DFT results

amorphous Al0.49La0.36Y0.15O1.5; r2SCAN with HSE06's shift (remark: a learned potential made the glass); calculated optical band gap (Tauc) 5.71 eV; refractive index at a wavelength of 633 nm 1.873
amorphous silicon magnesium oxynitride (Mg/(Si+Mg) = 0.08, N/(N+O) = 0.2); r2SCAN with HSE06's shift (remark: a learned potential made the glass); calculated optical band gap (Tauc) 6.10 eV; refractive index at a wavelength of 633 nm 1.619
amorphous Hf0.87Mg0.13O1.87; r2SCAN with HSE06's shift (remark: a learned potential made the glass); calculated optical band gap (Tauc) 5.45 eV; refractive index at a wavelength of 633 nm 2.071
amorphous Si39Ta38La23 oxide; r2SCAN with HSE06's shift (remark: a learned potential made the glass); calculated optical band gap (Tauc) 5.17 eV; refractive index at a wavelength of 633 nm 1.842
amorphous Si0.45Al0.42Hf0.13O1.79; r2SCAN with HSE06's shift (remark: a learned potential made the glass); calculated optical band gap (Tauc) 6.33 eV; refractive index at a wavelength of 633 nm 1.628
amorphous silicon aluminum oxynitride (Al/(Si+Al) = 0.44, N/(N+O) = 0.35); r2SCAN with HSE06's shift (remark: a learned potential made the glass); calculated optical band gap (Tauc) 5.26 eV; refractive index at a wavelength of 633 nm 1.750
amorphous In0.16Ge0.22Te0.62; r2SCAN with HSE06's shift (remark: a learned potential made the glass; this method failed a lab check: Tauc gap, between like materials); calculated optical band gap (Tauc) 0.598 eV
amorphous silicon strontium oxynitride (Sr/(Si+Sr) = 0.23, N/(N+O) = 0.73); r2SCAN with HSE06's shift (remark: a learned potential made the glass); calculated optical band gap (Tauc) 4.33 eV; refractive index at a wavelength of 633 nm 1.901
amorphous Al0.67Zr0.27Nb0.06O1.695; r2SCAN with HSE06's shift (remark: a learned potential made the glass); calculated optical band gap (Tauc) 4.73 eV; refractive index at a wavelength of 633 nm 1.894
amorphous silicon aluminum oxynitride (Al/(Si+Al) = 0.19, N/(N+O) = 0.3); r2SCAN with HSE06's shift (remark: a learned potential made the glass); calculated optical band gap (Tauc) 5.76 eV; refractive index at a wavelength of 633 nm 1.691
amorphous aluminum hafnium yttrium oxynitride (Hf/(Al+Hf+Y) = 0.27, Y/(Al+Hf+Y) = 0.27, N/(N+O) = 0.46); r2SCAN with HSE06's shift (remark: a learned potential made the glass); calculated optical band gap (Tauc) 3.70 eV; refractive index at a wavelength of 633 nm 2.169
amorphous Ge0.21Sb0.1Te0.36Se0.33; r2SCAN with HSE06's shift (remark: a learned potential made the glass; this method failed a lab check: Tauc gap, between like materials); calculated optical band gap (Tauc) 0.930 eV
amorphous Ge0.27Sb0.19Se0.54; r2SCAN with HSE06's shift (remark: a learned potential made the glass; this method failed a lab check: Tauc gap, between like materials); calculated optical band gap (Tauc) 1.04 eV
amorphous Al0.59Hf0.33Ta0.08O1.745; r2SCAN with HSE06's shift (remark: a learned potential made the glass); calculated optical band gap (Tauc) 5.37 eV; refractive index at a wavelength of 633 nm 1.874
amorphous La0.77Lu0.23O1.5; r2SCAN with HSE06's shift (remark: a learned potential made the glass); calculated optical band gap (Tauc) 4.79 eV; refractive index at a wavelength of 633 nm 2.058
amorphous silicon aluminum oxynitride (Al/(Si+Al) = 0.3, N/(N+O) = 0.3); r2SCAN with HSE06's shift (remark: a learned potential made the glass); calculated optical band gap (Tauc) 5.60 eV; refractive index at a wavelength of 633 nm 1.701